compound	space group	system	method	remark	result
BVSi2	R3m	at 4 GPa	DFT (PBE)	-	lattice constant a 2.981 Å; c 18.96 Å; density ρ 4.028 g/cm³; average nearest-neighbor distance 2.211 Å; shortest bond length from B to its first coordination sphere 2.083 Å; largest B–ligand distance in the first coordination shell 2.134 Å
ordered PbHf0.5Ti0.5O3	No. 99	-	DFT (PBE)	-	theoretical VBM–CBM gap 2.41 eV
In1 Li2 Pd1	No. 216	under uniaxial strain of +2.25% in the [111] direction	DFT (PBE)	-	D(E) averaged from about 0.2 eV below to about 0.2 eV above EF 0.371 states/eV per atom; average vF 8.839 10⁵ m/s
LaCoAl4	Pmma	-2.4% uniaxial strain along [001]	CHGNet 0.3.0 (machine-learned potential)	-	strain energy per atom 1.138 meV/atom; σ (uniaxial, tension positive) -0.751 GPa
Hg4S3Se	P3m1	-	Stillinger-Weber (force field)	without LO-TO splitting	highest-frequency Γ mode without LO–TO splitting 345 cm⁻¹
ordered Sc0.875In0.125N	No. 12	(010) biaxial strain, ε = +0.5%	DFT (PBE)	-	lattice constant a 11.17 Å; unit-cell edge length b 6.400 Å; c 5.586 Å; density ρ 4.778 g/cm³; average nearest-neighbor distance 2.240 Å; shortest bond length from In to its first coordination sphere 2.328 Å
Au8 S1	No. 216	at a pressure of 6 GPa	DFT (PBEsol)	-	mean atomic volume 18.2 Å³ per atom
ordered HgSe0.5Te0.5	No. 160	-	DFT (PBE)	-	mean atomic volume 33.9 Å³ per atom